Simulation summary

We ran PBEsol+DMFT on cubic MnCo₂Ge (Fm3̄m) and found that its largest lasting moment of a d shell in the paramagnet is 3.402 μB and its largest instantaneous moment of a d shell is 3.580 μB.
When Ge2ZrF8 (C2/m) is calculated with rVV10, the formation energy is -2.95 eV per atom.
We ran optB88-vdW on the (100) surface of SrAg2Zn2 (P4/nmm) (6.7 Å film) (remark: doubtful: it includes the strain energy of another functional's geometry) and found that its surface energy is 0.81 J/m².
We ran r²SCAN+D3(BJ) on hexagonal YGaO3 (P63cm) and found that its theoretical widest gap near the Fermi level is 3.725 eV and its theoretical gap between filled and empty levels is 3.725 eV.
When a Cd-on-Cu substitution (Cd_{Cu}) (site 1 of 2) in enargite-type Cu₃PSe₄ (1 out of 12) is calculated with DFT (r2SCAN), the lattice constant a is 7.829 Å, the lattice constant b is 6.697 Å, the lattice constant c is 6.415 Å, the mean distance from the doped site to its 4 nearest neighbours is 2.656 Å and the change in volume per atom is 3.056 %.
We ran MS1 on a neutral Cu-on-Y antisite (Cu_{Y}) in rhombohedral Y₂CuSe (R3̄m) (cell size N_atoms = 28) and found that its density of states within about 0.4 eV of the Fermi level is 0.677 states/eV per atom.
When monoclinic LaCoC₂ (Cc) is calculated with PBEsol+DMFT, the largest lasting moment of a d shell in the paramagnet is 0.128 μB, the largest instantaneous moment of a d shell is 1.429 μB and the mass enhancement of the quasiparticles is 1.254.
We ran LAK on MoGe2 (P6222) and found that its theoretical smallest direct gap is 0.527 eV.
We ran HISS on the (110) face of clinopyroxene NaFeGe₂O₆ (13.1 Å thin film) (remark: not the ground state) and found that its net magnetic moment is 0.50 μB per atom.
We ran DFT (LDA) on the (101̄0) face of trigonal Ti₆In₂O (P3̄m1) (20.3 Å thin film) (remark: doubtful: it includes the strain energy of another functional's geometry) and found that its surface energy is 1.94 J/m².
When an I-on-Te substitution (I_{Te}) in orthorhombic Sn₄Sb₃Te (Cmmm) (1 out of 4) is calculated with PBEsol+D3(BJ) (remark: doubtful: it includes the strain energy of another functional's geometry), the substitution energy is -0.40 eV.
When the (110) face of orthorhombic NiGe (4.3 Å thin film) is calculated with DFT (PBEsol), the mean distance to the nearest neighbour is 2.367 Å, the distance between the film's outermost nuclei is 3.166 Å and the shortest distance between two atoms is 2.342 Å.
We ran DFT (PBEsol) on a neutral Au-on-Sc antisite (Au_{Sc}) (site 2 of 2) in hexagonal ScAuSi (P6̄m2) (24-atom simulation cell, with respect to the elemental phases) and found that its formation energy is 2.95 eV.
When a neutral Cr vacancy (next to 4 Cr and 4 Fe) in Cr2FeAl (F-43m) (32-atom cell) is calculated with DFT (PBEsol) (remark: doubtful), the mean outward shift of the defect site's first shell of neighbours is -0.019 Å and the largest shift of a host atom is 0.066 Å.
We ran r²SCAN+rVV10 on the (110) surface of Sc3CoCu2 (P4/mmm) (8.9 Å film) and found that its net magnetic moment is 0.07 μB per atom.
When an As-on-Bi substitution (As_{Bi}) in hexagonal BaAgBi (P6̄m2) (with 25% arsenic) is calculated with DFT (r2SCAN), the lattice constant a is 4.845 Å, the lattice constant c is 4.788 Å, the mean distance from the doped site to its 3 nearest neighbours is 2.621 Å and the change in volume per atom is -4.421 %.
When monoclinic LaMoO₄ (C2/c) is calculated with DFT (PBEsol) (remark: without LO-TO splitting), the highest zone-center phonon frequency is 763 cm⁻¹.
We ran SevenNet-l3i5 (machine-learned potential) on monoclinic Sr₂Pt₂Sn (C2/c) and found that its shear modulus (Hill average) is 20.17 GPa, its Young's modulus (Hill average) is 54.29 GPa, its Poisson's ratio (Hill average) is 0.346, its longitudinal speed of sound in a polycrystal is 3.114 km/s, its transverse speed of sound in a polycrystal is 1.512 km/s and its elastic Debye temperature is 171.3 K.
When a Sb-on-Ni substitution (Sb_{Ni}) in orthorhombic H₂NiC₂N₄ (Pnnm) (1 out of 4) is calculated with DFT (r2SCAN), the net spin moment of the cell is 5 μB and the largest spin moment on one atom is 1.550 μB.
When a neutral Ru vacancy in RuPt (R-3m) (32-atom cell, Pt-rich) is calculated with PET-OMat-S (machine-learned potential), the formation energy is 1.52 eV.
We ran hybrid DFT (HSE06) on triclinic ordered LaSe₀.₇₅S₁.₂₅ (P1) and found that its energy of mixing from LaSe2 and LaS2 in the P21/c structure is 12.62 meV/atom.
We ran DFT (PBEsol) on KTlCl2 (Fm-3m) and found that its formation energy is -1.45 eV per atom.
We ran hybrid DFT (HSE06) on a neutral vacant Cd site (Va_{Cd}) (site 4 of 6) in trigonal Cd₆STe₅ (P3m1) (cell size N_atoms = 36) (remark: doubtful) and found that its net spin moment of the cell is 0.000 μB.
We ran rev-vdW-DF2 on a neutral As-on-In antisite (As_{In}) (site 2 of 2) in hexagonal In₂AlAs₃ (P6₃mc) (36-atom simulation cell, with respect to the elemental phases) (remark: doubtful: it includes the strain energy of another functional's geometry) and found that its formation energy is 1.33 eV.